crystal  symmetry  case  method  remark  result
AgCu5Sn2  Pmm2  Cd substituting for Sn (site 1 of 2), 12.5% Cd  DFT-LDA  -  average DOS within approximately ±0.4 eV of the Fermi level 0.269 states/eV per atom
Ti4NbN5  Immm, No. 71  -  DFT-LDA  -  average DOS within approximately ±0.4 eV of the Fermi level 0.414 states/eV per atom
LaYTe6  -  neutral tellurium-site vacancy (VTe) (next to 2 La and 4 Te) in a sheet, 32-site supercell  AM05  -  average DOS within approximately ±0.4 eV of the Fermi level 0.252 states/eV per atom
TiSnSe4  P2/m, No. 10  arsenic atom occupying a selenium lattice site (AsSe) (next to 1 Sn and 2 Ti), on 1 of 16 sublattice sites  r²SCAN+D3(BJ)  -  average DOS within approximately ±0.4 eV of the Fermi level 0.224 states/eV per atom
TiSe2  -  antimony atom occupying a titanium lattice site (SbTi) in a sheet, +3% in-plane biaxial strain, 25% Sb doping  GFN1-xTB (tight binding)  -  average DOS within approximately ±0.4 eV of the Fermi level 0.863 states/eV per atom
YNi2Si2  I4/mmm, No. 139  aluminum atom occupying a nickel lattice site (AlNi), on 1 of 10 sublattice sites  DFT (PBE)  -  average DOS within approximately ±0.4 eV of the Fermi level 0.525 states/eV per atom
HfTiCO  R3m  -  DFT (PBE)  -  average DOS within approximately ±0.4 eV of the Fermi level 0.369 states/eV per atom
Ti3NbSi8  Cm  -  SCAN  -  average DOS within approximately ±0.4 eV of the Fermi level 0.318 states/eV per atom
BeCo  Pm-3m, No. 221  neutral beryllium antisite on the cobalt site (BeCo), 32-site supercell  DFT (PBE)  doubtful: the average over energy may be far from the value at the Fermi level itself, and can even change the other way  average DOS within approximately ±0.4 eV of the Fermi level 0.814 states/eV per atom; spin polarisation of the electronic states near the Fermi level -34.56 %
In2NAs  P3m1, No. 156  -  DFT (PBEsol)  -  average DOS within approximately ±0.4 eV of the Fermi level 0.150 states/eV per atom
Au4In7Sn  P-43m, No. 215  magnesium atom occupying an indium lattice site (MgIn) (site 1 of 3), on 1 of 14 sublattice sites  DFT (PBE)  -  average DOS within approximately ±0.4 eV of the Fermi level 0.348 states/eV per atom
WMo2C3  P-6m2, No. 187  neutral nitrogen at an interstitial site (N_i), 24-site supercell  DFT (PBEsol)  -  average DOS within approximately ±0.4 eV of the Fermi level 0.183 states/eV per atom